DFT results

Compound  Space group  System  Method  Mean distance from the Zn site to its 6 nearest neighbours [Å]
monoclinic ZnPb2SnTe4  P2/m  -  r2SCAN  2.992
monoclinic TlZnInI2Br4  C2  -  r2SCAN  2.707
monoclinic ZnBiS2Cl  C2/m  -  r2SCAN  2.540
monoclinic Zn2Sn2S3Se  Cm  -  PBEsol  2.769
monoclinic Pb4Zn2S3Se3  C2/m  -  HSE06  2.858
monoclinic ZnPb3S4  C2/m  -  PBEsol  2.627
tetragonal MgZnS2  I4_1/amd  at the lattice parameters of MgCdS2  r2SCAN  2.650
monoclinic Zn5Se3Te2  C2/m  -  r2SCAN  2.770
monoclinic SrZn4S5  C2/m  -  r2SCAN  2.613
Pb3ZnTe4  C2/m  -  r2SCAN  2.966
ZnY4Se7  Cm  -  PBEsol  2.664
monoclinic Pb3Sn2ZnTe6  C2/m  -  r2SCAN  2.991